Task: estimate the HISS result for the Si<sub>As</sub> defect in Al<sub>6</sub>N<sub>5</sub>As (space group R3) (1 in every 4 substituted).
Answer: theoretical maximum bandgap in the neighbourhood of the Fermi energy 1.983 eV, theoretical energy gap between occupied and unoccupied states 1.522 eV, total spin moment per cell 1 Bohr magnetons and maximum site-projected spin moment 0.260 Bohr magnetons

Q: What does PBEsol give for a neutral N vacancy (next to 3 Ga and 1 In) in In2Ga3Al2N7 (space group Cm) (42-atom cell)?
A: The theoretical maximum bandgap in the neighbourhood of the Fermi energy is 1.752 eV and the theoretical energy gap between occupied and unoccupied states is 0.000 eV.

In the lab, MgO (Fm-3m) shows a band gap of 7.6 eV.
Q: What does rev-vdW-DF2 give for MgO (magnesium oxide) (space group Fm-3m)?
A: The theoretical maximum bandgap in the neighbourhood of the Fermi energy is 4.836 eV and the theoretical energy gap between occupied and unoccupied states is 4.836 eV.

Q: What does HSE06 give for the O<sub>N</sub> defect (site 1 of 3) in Ga<sub>3</sub>AlN<sub>3</sub>P (space group Pm) (1 in every 12 substituted)?
A: The theoretical maximum bandgap in the neighbourhood of the Fermi energy is 0.405 eV and the theoretical energy gap between occupied and unoccupied states is 0.000 eV.